Simulation summary

Calculations on Ru_Ti substitutional defect in amorphous Ti₄₂Si₈N₅₀ (mean over sites) with PBEsol on r2SCAN geometries (remark: not checked against measurements; a learned potential made the glass; some hops don't start from their lowest state; some hops differ from the host atom's; the electronic state varies in some hops; other atoms move most in some hops; sites were chosen for an easy hop of the host's atom) yield an activation energy of the vacancy hop relative to Ti's own (barrier difference less binding) of 0.10 eV.
With CCSD(T)//ωB97X-D3(BJ), we obtain for the gas-phase dissociative electron attachment e⁻ + TeI2 → TeI + I⁻ (remark: not checked against measurements) a thermochemical threshold energy at 0 K of -1.49 eV.
With harmonic transition-state theory on rev-vdW-DF2, we obtain for the reaction Al(CH3)3* + TiCl4* → Al(CH3)3Cl* + TiCl3* on Al-terminated Al3Ti(110) (remark: this method missed its lab check on barriers; further bonds break past the saddle) a log10 of the forward rate constant in s⁻¹ (200 °C, per site at unit coverages) of -1.5, a log10 of the forward rate constant in s⁻¹ (300 °C, per site at unit coverages) of 1.2, a log10 of the forward rate constant in s⁻¹ (400 °C, per site at unit coverages) of 3.1 and a log10 of the backward rate constant in s⁻¹ (300 °C, per site at unit coverages) of 5.4.
With r²SCAN, we obtain for a suspended 0.48 nm diameter [001]-oriented nanowire of Mo₂N [I4₁/amd] (12 atoms per repeat, as Mo8N4) (remark: this method missed its lab check on elements' work functions; magnetic here, unlike the bulk, perhaps spuriously) a work function of 3.47 eV.
Calculations on the gas-phase protolysis BCl3 + CH3CH(CH3)OH → BCl2OCH(CH3)2 + HCl with r2SCAN-D4//ωB97X-D3(BJ) yield a reaction enthalpy at 298 K of -68.8 kJ/mol.
Calculations on an O atom (bonded to 1 In, 1 Ga and 1 Zn; 3.99 Å from the defect) at an O vacancy (charge 0; the missing O was bonded to 1 In, 1 Ga and 1 Zn; nearest metals Ga at 1.5 Å, Zn at 1.7 Å, In at 2.3 Å, Zn at 3.0 Å and Zn at 3.2 Å) in InGaZnO₄ (amorphous, low density, 5.24 g/cm³) with r²SCAN (remark: not checked against measurements; a learned potential made the glass; the structure isn't a minimum in HSE06; with the core hole its sign may differ) yield an initial-state O 1s binding-energy shift (relative to its element's mean in the defect-free film) of -0.17 eV and an initial-state O 1s binding-energy shift (relative to the same atom without the defect) of -0.06 eV.
With r²SCAN, we obtain for the bcc-Mo(110)/B20-PtAl(001) heterointerface (listed from the bottom up, matched at 20:6 surface cells, strained by up to 1%, each crystal's close-packed rows turned from the last one's by 6°) (remark: this method missed its lab check; an idealized interface) a work of adhesion (between the lower Mo and the upper PtAl) of 3.00 J/m².
With HISS, we obtain for an O vacancy with one H inside, in amorphous GaZnO (cation ratio Ga:Zn = 2:1) (mean over sites) (remark: a learned potential made the glass; not checked against measurements) a reaction energy per H of filling the vacancy from H2 gas (negative if favourable) (charge 0 when empty and +1 when filled, Fermi level at the conduction band minimum) of 0.36 eV and a reaction energy per H of filling the vacancy from H2 gas (negative if favourable) (charge +2 when empty and +1 when filled, Fermi level at the conduction band minimum) of -1.37 eV.